{"compound": "ordered Ti0.25Zr0.75O2", "space_group": "P2/m, no. 10", "method": "vdW-DF2", "remark": "doubtful: it includes the strain energy of another functional's geometry", "formation energy per atom [eV/atom]": -3.7}
{"compound": "LaYTi2O6", "space_group": "Fm-3m", "method": "r2SCAN", "remark": "doubtful: it includes the strain energy of another functional's geometry", "formation energy per atom [eV/atom]": -3.4}
{"compound": "Ta2NiS5 (tantalum nickel sulfide)", "system": "two-dimensional structure", "method": "PBEsol", "formation energy per atom [eV/atom]": -1.0}
{"compound": "NbSSe", "space_group": "P-6m2, no. 187", "system": "5% unlike-species pairs, P-6m2 ordering", "method": "r2SCAN", "remark": "doubtful: it includes the strain energy of another functional's geometry", "formation energy per atom [eV/atom]": -1.1}
{"compound": "NbSiC2", "space_group": "P3m1, no. 156", "method": "r2SCAN", "remark": "doubtful: it includes the strain energy of another functional's geometry", "formation energy per atom [eV/atom]": 0.0}
{"compound": "LiAlPtSn", "space_group": "F-43m", "method": "MACE-MPA-0 (machine-learned potential)", "formation energy per atom [eV/atom]": -0.5}
{"compound": "Au7Nb", "space_group": "Im-3m, no. 229", "method": "MACE-MPA-0 (machine-learned potential)", "formation energy per atom [eV/atom]": 0.1}
{"compound": "SnMgS2", "space_group": "P4mm, no. 99", "method": "PBE", "remark": "doubtful: it includes the strain energy of another functional's geometry", "formation energy per atom [eV/atom]": -0.7}
{"compound": "NbAlC2", "space_group": "P6_3mc, no. 186", "method": "MACE-MPA-0+D3(BJ) (machine-learned potential)", "formation energy per atom [eV/atom]": 0.2}
{"compound": "ordered Cs0.5K0.5H", "space_group": "R-3m, no. 166", "method": "PBE+SOC", "remark": "doubtful: it includes the strain energy of another functional's geometry", "formation energy per atom [eV/atom]": -0.3}
{"compound": "Sn2Co3PtSi2", "space_group": "Pm, no. 6", "method": "MS2", "remark": "doubtful: it includes the strain energy of another functional's geometry", "formation energy per atom [eV/atom]": -0.2}
{"compound": "Co2CaPAs", "space_group": "I4mm, no. 107", "method": "PW91", "remark": "doubtful: it includes the strain energy of another functional's geometry", "formation energy per atom [eV/atom]": -0.7}